DLPNO-CCSD(T)/CBS//B3LYP-D4 plus ωB97M-V/SMD solvation with no outer waters run on ligand exchange between [Ge(HO2)2(OH)4]²⁻ and H2O2 in water (yielding [Ge(HO2)3(OH)3]²⁻ + H2O), ligand, in any protonation state: peroxide (remark: not checked against measurements, and ωB97M-V/SMD's mean absolute error on binding constants is 8.1 log units) finished: base-10 logarithm of the equilibrium constant at 25 °C = 1.4
PBE0-D3(BJ)/SMD//B3LYP-D4 with 12 explicit outer waters run on H⁺-consuming reaction of aqueous [SbCl(OH)3]⁻ with Cl⁻ yielding [SbCl2(OH)2]⁻ + H2O (remark: not checked against measurements, and ωB97M-V/SMD's mean absolute error on binding constants is 1.8 log units) finished: base-10 logarithm of the equilibrium constant at 25 °C = 1.4
r2SCAN-D4/SMD//B3LYP-D4 with no outer waters and a literature proton hydration energy run on aqueous equilibrium [Zr(OH)4(H2O)2] + HSO3⁻ + H⁺ ⇌ [Zr(SO3)(OH)2(H2O)4], ligand, in any protonation state: sulfite (remark: not checked against measurements, and ωB97M-V/SMD's mean absolute error on binding constants is 8.1 log units) finished: base-10 logarithm of the equilibrium constant at 25 °C = 6.9
LC-ωPBE-D3(BJ)/SMD//B3LYP-D4 with no outer waters run on reaction of [VO2(H2O)4]⁺ with C4H6O6 in water to give [VO2(C4H6O6)(H2O)3]⁺ and H2O, ligand, in any protonation state: L-tartrate (remark: not checked against measurements, and ωB97M-V/SMD's mean absolute error on binding constants is 8.1 log units) finished: base-10 logarithm of the equilibrium constant at 25 °C = -4.3
r2SCAN-D4/SMD//B3LYP-D4 with 12 explicit outer waters run on the aqueous equilibrium [TaO(OH)3(H2O)2] + C2H2O4 ⇌ [Ta(C2O4)(OH)3(H2O)] + 2 H2O, ligand, in any protonation state: oxalate (remark: not checked against measurements, and ωB97M-V/SMD's mean absolute error on binding constants is 1.8 log units) finished: base-10 logarithm of the equilibrium constant at 25 °C = 6.0
LC-ωPBE-D3(BJ)/SMD//B3LYP-D4 with no outer waters and a literature proton hydration energy run on aqueous equilibrium [Zr(OH)2(H2O)6]²⁺ + NO3⁻ + H⁺ ⇌ [Zr(NO3)(OH)(H2O)5]²⁺ + 2 H2O, ligand, in any protonation state: nitrate (remark: not checked against measurements, and ωB97M-V/SMD's mean absolute error on binding constants is 8.1 log units) finished: base-10 logarithm of the equilibrium constant at 25 °C = 4.6
ωB97M-V/SMD//B3LYP-D4 with no outer waters run on the aqueous equilibrium [Ge(OH)4] + H4SiO4 ⇌ [Ge(H3SiO4)(OH)3] + H2O, ligand, in any protonation state: silicate (remark: not checked against measurements, and ωB97M-V/SMD's mean absolute error on binding constants is 8.1 log units) finished: base-10 logarithm of the equilibrium constant at 25 °C = -0.6, ΔG° of reaction at 25 °C = 3.6 kJ mol⁻¹
ωB97M-V/C-PCM//B3LYP-D4 with no outer waters run on the aqueous equilibrium [Sb(OH)3] + C3H4O4 ⇌ [Sb(C3H2O4)(OH)(H2O)] + H2O, ligand, in any protonation state: malonate (remark: not checked against measurements, and ωB97M-V/SMD's mean absolute error on binding constants is 8.1 log units) finished: base-10 logarithm of the equilibrium constant at 25 °C = -0.4
LC-ωPBE-D3(BJ)/SMD//B3LYP-D4 with no outer waters and a literature proton hydration energy run on [SnCl3(OH)(H2O)2](aq) + H⁺(aq) + Cl⁻(aq) = [SnCl4(H2O)2](aq) + H2O (remark: not checked against measurements, and ωB97M-V/SMD's mean absolute error on binding constants is 8.1 log units) finished: base-10 logarithm of the equilibrium constant at 25 °C = 8.2
ωB97M-V/C-PCM//B3LYP-D4 with no outer waters run on reaction [TaF(OH)4(H2O)] + HF ⇌ [TaF2(OH)3(H2O)] + H2O in aqueous solution (remark: not checked against measurements, and ωB97M-V/SMD's mean absolute error on binding constants is 8.1 log units) finished: base-10 logarithm of the equilibrium constant at 25 °C = 9.4
r2SCAN-D4/SMD//B3LYP-D4 with no outer waters run on the aqueous equilibrium [WO2(OH)2(H2O)2] + C6H6O3 ⇌ [WO2(C6H5O3)(OH)(H2O)] + 2 H2O, ligand, in any protonation state: maltolate (remark: not checked against measurements, and ωB97M-V/SMD's mean absolute error on binding constants is 8.1 log units) finished: base-10 logarithm of the equilibrium constant at 25 °C = 7.5
ωB97M-V/SMD//B3LYP-D4 with no outer waters run on aqueous equilibrium [CrO2F3]⁻ + HF ⇌ [CrOF4(OH)]⁻ (remark: not checked against measurements, and ωB97M-V/SMD's mean absolute error on binding constants is 8.1 log units) finished: base-10 logarithm of the equilibrium constant at 25 °C = -22.3, ΔG° of reaction at 25 °C = 127.3 kJ mol⁻¹
DLPNO-CCSD(T)/CBS//B3LYP-D4 plus ωB97M-V/SMD solvation with no outer waters and a literature proton hydration energy run on the aqueous equilibrium [ReO3Cl(H2O)2] + Cl⁻ + H⁺ ⇌ [ReO2Cl2(OH)(H2O)] + H2O (remark: not checked against measurements, and ωB97M-V/SMD's mean absolute error on binding constants is 8.1 log units) finished: base-10 logarithm of the equilibrium constant at 25 °C = -4.6
r2SCAN-D4/SMD//B3LYP-D4 with 12 explicit outer waters run on aqueous-phase conversion of [NbOF(OH)3(H2O)]⁻ to [NbOF2(OH)2(H2O)]⁻ by HF with release of H2O (remark: not checked against measurements, and ωB97M-V/SMD's mean absolute error on binding constants is 1.8 log units) finished: base-10 logarithm of the equilibrium constant at 25 °C = 7.7
PBE0-D3(BJ)/SMD//B3LYP-D4 with no outer waters run on aqueous-phase conversion of [Sb(OH)4]⁻ to [Sb(HPO4)(OH)2(H2O)]⁻ by H3PO4 with release of H2O, ligand, in any protonation state: phosphate (remark: not checked against measurements, and ωB97M-V/SMD's mean absolute error on binding constants is 8.1 log units) finished: base-10 logarithm of the equilibrium constant at 25 °C = 15.0
r2SCAN-D4/SMD//B3LYP-D4 with 12 explicit outer waters run on aqueous equilibrium [WO4]²⁻ + C2H4O2 + H2O ⇌ [WO2(C2H3O2)(OH)3]²⁻, ligand, in any protonation state: acetate (remark: not checked against measurements, and ωB97M-V/SMD's mean absolute error on binding constants is 1.8 log units) finished: base-10 logarithm of the equilibrium constant at 25 °C = -3.1
PBE0-D3(BJ)/SMD//B3LYP-D4 with no outer waters run on the aqueous equilibrium [Hf(OH)6]²⁻ + C2H2O4 ⇌ [Hf(C2O4)(OH)4]²⁻ + 2 H2O, ligand, in any protonation state: oxalate (remark: not checked against measurements, and ωB97M-V/SMD's mean absolute error on binding constants is 8.1 log units) finished: base-10 logarithm of the equilibrium constant at 25 °C = 27.5
PBE0-D3(BJ)/SMD//B3LYP-D4 with no outer waters run on binding of neutral C3H4O4 to [Sn(OH)4(H2O)2] in water yielding [Sn(C3H2O4)(OH)2(H2O)2] and 2 H2O, ligand, in any protonation state: malonate (remark: not checked against measurements, and ωB97M-V/SMD's mean absolute error on binding constants is 8.1 log units) finished: base-10 logarithm of the equilibrium constant at 25 °C = 6.5
ωB97M-V/C-PCM//B3LYP-D4 with no outer waters run on formation of [RuO(NH3)(H2O)4]²⁺ from [RuO(H2O)5]²⁺ and NH3 in aqueous solution with release of H2O (remark: not checked against measurements, and ωB97M-V/SMD's mean absolute error on binding constants is 8.1 log units) finished: base-10 logarithm of the equilibrium constant at 25 °C = 13.4
PBE0-D3(BJ)/SMD//B3LYP-D4 with 12 explicit outer waters run on ligand exchange between [SiF4(OH)2]²⁻ and HF in water (yielding [SiF5(OH)]²⁻ + H2O) (remark: not checked against measurements, and ωB97M-V/SMD's mean absolute error on binding constants is 1.8 log units) finished: base-10 logarithm of the equilibrium constant at 25 °C = 7.3
ωB97M-V/SMD//B3LYP-D4 with 12 explicit outer waters plus a DLPNO-CCSD(T) correction found without them run on aqueous-phase conversion of [AsO2(OH)2]⁻ to [AsO2(C2H3O2)(OH)]⁻ by C2H4O2 with release of H2O, ligand, in any protonation state: acetate (remark: not checked against measurements, and ωB97M-V/SMD's mean absolute error on binding constants is 1.8 log units; a species may have a lower form) finished: base-10 logarithm of the equilibrium constant at 25 °C = -3.8
PBE0-D3(BJ)/SMD//B3LYP-D4 with 12 explicit outer waters run on aqueous conversion of Zr(OH)4(H2O)2, CH3O3S⁻ and H⁺ into Zr(CH3O3S)(OH)3(H2O)2 plus H2O, ligand, in any protonation state: methanesulfonate (remark: not checked against measurements, and ωB97M-V/SMD's mean absolute error on binding constants is 1.8 log units) finished: base-10 logarithm of the equilibrium constant at 25 °C = 3.9
DLPNO-CCSD(T)/CBS//B3LYP-D4 plus ωB97M-V/SMD solvation with no outer waters run on aqueous-phase conversion of [WO(O2)2(OH)(H2O)]⁻ to [WO(HO2)(O2)2(H2O)]⁻ by H2O2 with release of H2O, ligand, in any protonation state: peroxide (remark: not checked against measurements, and ωB97M-V/SMD's mean absolute error on binding constants is 8.1 log units; a structure keeps a stray imaginary mode) finished: base-10 logarithm of the equilibrium constant at 25 °C = -0.9
PBE0-D3(BJ)/SMD//B3LYP-D4 with no outer waters run on binding of neutral C2H4O2 to [Ta(C2H3O2)(OH)4(H2O)] in water yielding [Ta(C2H3O2)2(OH)3] and 2 H2O, ligand, in any protonation state: acetate (remark: not checked against measurements, and ωB97M-V/SMD's mean absolute error on binding constants is 8.1 log units) finished: base-10 logarithm of the equilibrium constant at 25 °C = -0.3